Q: What does HSE06+BSE give for cubic potassium tantalum oxide (+2.25% shear strain between [110] and [001])?
A: The real part of the complex refractive index at 589 nm with excitonic effects is 2.377.
In experiments on unstrained KTaO3 (cubic perovskite, Pm-3m), the refractive index is 2.24 (at 633 nm, 298 K).

Task: estimate the HSE06+BSE result for Al3 B1 Ga2 N6 in R3.
Answer: real part of the complex refractive index at 589 nm with excitonic effects 2.346

Task: estimate the G0W0+BSE result for Ga2BN3 in Imm2 (at 2.5 GPa).
Answer: real part of the complex refractive index at 589 nm with excitonic effects 2.387

Task: estimate the HSE06+BSE result for Sc2Ga4AlInO12 in C2 (+2% uniaxial strain along [100]).
Answer: real part of the complex refractive index at 589 nm with excitonic effects 2.013

Task: estimate the HSE06+BSE result for MgScInSiO6 in R3 (on the lattice of MgAlInSiO6).
Answer: real part of the complex refractive index at 589 nm with excitonic effects 2.009

Task: estimate the G0W0+BSE result for coesite (SiO2) in C2/c (+1.6% biaxial strain in the (010) plane, other dimensions held).
Answer: real part of the complex refractive index at 589 nm with excitonic effects 1.594
In experiments on unstrained SiO2 (coesite, monoclinic, C2/c), the refractive index is 1.599 (at 589 nm).

Q: What does HSE06+BSE give for ilmenite-type magnesium metagermanate in R-3 (+0.5% uniaxial strain along [0001])?
A: The real part of the complex refractive index at 589 nm with excitonic effects is 1.922.
Experimentally, unstrained MgGeO3 (phase not stated) has a refractive index of 1.741 (at 589 nm, least principal value).

Q: What does HSE06+BSE give for magnesium aluminum oxide spinel in Fd-3m (-1.5% biaxial strain in the (110) plane, other dimensions held)?
A: The real part of the complex refractive index at 589 nm with excitonic effects is 1.798.
Experiment gives unstrained MgAl2O4 (spinel, Fd-3m) a refractive index of 1.718 (isotropic).

Q: What does HSE06+BSE give for Al2 Cu2 Ge1 O6 in C2/m?
A: The real part of the complex refractive index at 589 nm with excitonic effects is 2.085.

Task: estimate the HSE06+BSE result for pyrochlore indium pyrosilicate (+2% biaxial strain in the (001) plane).
Answer: real part of the complex refractive index at 589 nm with excitonic effects 1.975

Task: estimate the HSE06+BSE result for germanium(IV) selenide in I-42d (-1.5% biaxial strain in the (110) plane).
Answer: real part of the complex refractive index at 589 nm with excitonic effects 3.050
In the lab, unstrained GeSe2 (phase not stated) shows a refractive index of 3.32 (at 589 nm, greatest principal value).

Task: estimate the HSE06+BSE result for O5 Sr2 Y2 in P4/mmm.
Answer: real part of the complex refractive index at 589 nm with excitonic effects 2.061

Task: estimate the HSE06+BSE result for Ge2 O4 Sn1 in C2/m.
Answer: real part of the complex refractive index at 589 nm with excitonic effects 2.644

Q: What does G0W0+BSE give for B2 Ge2 H12 N2 in P21/c (at 3 GPa)?
A: The real part of the complex refractive index at 589 nm with excitonic effects is 1.982.

Q: What does HSE06+BSE give for zinc blende gallium(III) nitride in F-43m (-0.8% uniaxial strain along [110])?
A: The real part of the complex refractive index at 589 nm with excitonic effects is 2.544.
Experimentally, unstrained GaN (zincblende, F-43m) has a refractive index of 2.25 (at 1550 nm).

Q: What does G0W0+BSE give for mercury(I) iodide in I4/mmm (-1% biaxial strain in the (001) plane)?
A: The real part of the complex refractive index at 589 nm with excitonic effects is 3.220.